{"compound": "Sr2Pt4Ga3Bi", "space_group": "C222, orthorhombic", "system": "Sn dopant on a Ga site (SnGa) (4-fold site), sublattice concentration 1/9", "method": "HSE06", "substitutional energy [eV]": 0.11}
{"compound": "SnZrBr6", "space_group": "R-3, rhombohedral", "method": "PET-OMat-S (machine-learned potential)", "Voigt–Reuss–Hill shear modulus [GPa]": 9.39, "Young's modulus (Voigt–Reuss–Hill average) [GPa]": 21.79, "elastic tensor component C11 [GPa]": 20.71, "elastic tensor component C12 [GPa]": 0.01, "elastic tensor component C13 [GPa]": 8.21, "elastic tensor component C33 [GPa]": 27.23}
{"compound": "Nb5Mo", "space_group": "P4/mmm, tetragonal", "system": "Mn dopant on a Nb site (MnNb) (site 1 of 3), sublattice concentration 1/20", "method": "HISS", "N(E) within ~0.4 eV of E_F [states/eV per atom]": 0.919}
{"compound": "Nb6Mo5Al", "space_group": "Immm", "method": "PBEsol", "volume per atom [Å^3/atom]": 16.3}
{"compound": "Cu3O", "space_group": "P-31m", "method": "HSE06", "calculated E_g [eV]": 0.00}
{"compound": "KRbCa2As2", "space_group": "P4mm, tetragonal", "method": "PBEsol+D3(BJ)", "conduction-band effective mass [m₀]": 0.25}
{"compound": "Ca6Si2NF", "space_group": "Fm-3m, cubic", "method": "HSE06", "density ρ [g cm⁻³]": 2.507, "average nearest-neighbour interatomic distance [Å]": 2.543, "cell parameter a [Å]": 9.559, "Si–neighbour distance averaged over the 12 closest atoms [Å]": 3.380}
{"compound": "TaAu", "system": "slab model of the (101) surface, film thickness ~12 Å, {111}-oriented with respect to the parent cubic axes, Nb in place of the outermost Ta", "method": "rev-vdW-DF2", "N(E) within ~0.2 eV of E_F [states/eV per atom]": 0.823}